First-principles data

| Formula | Case | Theory | Remark | Result |
|---|---|---|---|---|
| gaseous BH(OH) | name: hydrido(hydroxo)boron | G0W0@ωB97X-D3(BJ)//ωB97X-D3(BJ) | not checked against measurements | binding energy of occupied level 1 (counted from the highest, with levels of like energy grouped) 8.5 eV; binding energy of occupied level 2 (counted from the highest, with levels of like energy grouped) 14.2 eV; binding energy of occupied level 3 (counted from the highest, with levels of like energy grouped) 14.5 eV; binding energy of occupied level 4 (counted from the highest, with levels of like energy grouped) 15.1 eV; binding energy of occupied level 5 (counted from the highest, with levels of like energy grouped) 15.2 eV; binding energy of occupied level 6 (counted from the highest, with levels of like energy grouped) 15.8 eV |
| gaseous InMe(SiH3) | name: methyl(silyl)indium | G0W0@ωB97X-D3(BJ)//ωB97X-D3(BJ) | not checked against measurements | binding energy of occupied level 1 (counted from the highest, with levels of like energy grouped) 6.9 eV; binding energy of occupied level 2 (counted from the highest, with levels of like energy grouped) 8.9 eV; binding energy of occupied level 3 (counted from the highest, with levels of like energy grouped) 9.4 eV; binding energy of occupied level 4 (counted from the highest, with levels of like energy grouped) 12.2 eV; binding energy of occupied level 5 (counted from the highest, with levels of like energy grouped) 12.3 eV; binding energy of occupied level 6 (counted from the highest, with levels of like energy grouped) 12.8 eV |
| gaseous GaS | name: gallium monosulfide | G0W0@ωB97X-D3(BJ)//ωB97X-D3(BJ) | not checked against measurements | binding energy of occupied level 1 (counted from the highest, with levels of like energy grouped) 9.4 eV; binding energy of occupied level 2 (counted from the highest, with levels of like energy grouped) 9.6 eV; binding energy of occupied level 3 (counted from the highest, with levels of like energy grouped) 9.8 eV; binding energy of occupied level 4 (counted from the highest, with levels of like energy grouped) 12.4 eV; binding energy of occupied level 5 (counted from the highest, with levels of like energy grouped) 13.6 eV; binding energy of occupied level 6 (counted from the highest, with levels of like energy grouped) 20.1 eV |
| gaseous MoOClBr | name: bromochlorooxomolybdenum | G0W0@ωB97X-D3(BJ)//ωB97X-D3(BJ) | not checked against measurements | binding energy of occupied level 1 (counted from the highest, with levels of like energy grouped) 9.4 eV; binding energy of occupied level 2 (counted from the highest, with levels of like energy grouped) 10.0 eV; binding energy of occupied level 3 (counted from the highest, with levels of like energy grouped) 11.3 eV; binding energy of occupied level 4 (counted from the highest, with levels of like energy grouped) 11.9 eV; binding energy of occupied level 5 (counted from the highest, with levels of like energy grouped) 12.2 eV; binding energy of occupied level 6 (counted from the highest, with levels of like energy grouped) 12.3 eV |
| gaseous GeCl2(CO) | name: carbonyldichlorogermanium | G0W0@ωB97X-D3(BJ)//ωB97X-D3(BJ) | - | binding energy of occupied level 1 (counted from the highest, with levels of like energy grouped) 10.2 eV; binding energy of occupied level 2 (counted from the highest, with levels of like energy grouped) 11.2 eV; binding energy of occupied level 3 (counted from the highest, with levels of like energy grouped) 11.6 eV; binding energy of occupied level 4 (counted from the highest, with levels of like energy grouped) 12.0 eV; binding energy of occupied level 5 (counted from the highest, with levels of like energy grouped) 12.5 eV; binding energy of occupied level 6 (counted from the highest, with levels of like energy grouped) 13.2 eV |
| gaseous GeOBr | name: bromooxogermanium | G0W0@ωB97X-D3(BJ)//ωB97X-D3(BJ) | not checked against measurements | binding energy of occupied level 1 (counted from the highest, with levels of like energy grouped) 10.3 eV; binding energy of occupied level 2 (counted from the highest, with levels of like energy grouped) 10.9 eV; binding energy of occupied level 3 (counted from the highest, with levels of like energy grouped) 11.3 eV; binding energy of occupied level 4 (counted from the highest, with levels of like energy grouped) 11.5 eV; binding energy of occupied level 5 (counted from the highest, with levels of like energy grouped) 12.0 eV; binding energy of occupied level 6 (counted from the highest, with levels of like energy grouped) 12.1 eV |
| gaseous Hf(OH)4 | name: tetrahydroxohafnium | G0W0@ωB97X-D3(BJ)//ωB97X-D3(BJ) | not checked against measurements | binding energy of occupied level 1 (counted from the highest, with levels of like energy grouped) 11.3 eV; binding energy of occupied level 2 (counted from the highest, with levels of like energy grouped) 11.9 eV; binding energy of occupied level 3 (counted from the highest, with levels of like energy grouped) 12.5 eV; binding energy of occupied level 4 (counted from the highest, with levels of like energy grouped) 16.6 eV; binding energy of occupied level 5 (counted from the highest, with levels of like energy grouped) 17.1 eV; binding energy of occupied level 6 (counted from the highest, with levels of like energy grouped) 30.0 eV |
| gaseous P(NH2)2 | name: diamidophosphorus | G0W0@ωB97X-D3(BJ)//ωB97X-D3(BJ) | not checked against measurements | binding energy of occupied level 1 (counted from the highest, with levels of like energy grouped) 6.9 eV; binding energy of occupied level 2 (counted from the highest, with levels of like energy grouped) 9.4 eV; binding energy of occupied level 3 (counted from the highest, with levels of like energy grouped) 10.0 eV; binding energy of occupied level 4 (counted from the highest, with levels of like energy grouped) 11.4 eV; binding energy of occupied level 5 (counted from the highest, with levels of like energy grouped) 11.6 eV; binding energy of occupied level 6 (counted from the highest, with levels of like energy grouped) 12.2 eV |
| gaseous i-C3F7CN | name: heptafluoroisobutyronitrile | G0W0@ωB97X-D3(BJ)//ωB97X-D3(BJ) | - | binding energy of occupied level 1 (counted from the highest, with levels of like energy grouped) 13.7 eV; binding energy of occupied level 2 (counted from the highest, with levels of like energy grouped) 14.1 eV; binding energy of occupied level 3 (counted from the highest, with levels of like energy grouped) 14.5 eV; binding energy of occupied level 4 (counted from the highest, with levels of like energy grouped) 15.0 eV; binding energy of occupied level 5 (counted from the highest, with levels of like energy grouped) 15.7 eV; binding energy of occupied level 6 (counted from the highest, with levels of like energy grouped) 16.4 eV |
| gaseous InH2(NEtMe) | name: (ethylmethylamido)dihydridoindium | G0W0@ωB97X-D3(BJ)//ωB97X-D3(BJ) | - | binding energy of occupied level 1 (counted from the highest, with levels of like energy grouped) 8.1 eV |
| gaseous AlF2Br | name: bromodifluoroaluminium | G0W0@ωB97X-D3(BJ)//ωB97X-D3(BJ) | - | binding energy of occupied level 1 (counted from the highest, with levels of like energy grouped) 11.9 eV |
| gaseous Zr(NH2)4 | name: tetraamidozirconium | G0W0@ωB97X-D3(BJ)//ωB97X-D3(BJ) | not checked against measurements | binding energy of occupied level 1 (counted from the highest, with levels of like energy grouped) 9.1 eV; binding energy of occupied level 2 (counted from the highest, with levels of like energy grouped) 9.4 eV; binding energy of occupied level 3 (counted from the highest, with levels of like energy grouped) 9.8 eV; binding energy of occupied level 4 (counted from the highest, with levels of like energy grouped) 12.4 eV; binding energy of occupied level 5 (counted from the highest, with levels of like energy grouped) 12.7 eV; binding energy of occupied level 6 (counted from the highest, with levels of like energy grouped) 15.7 eV |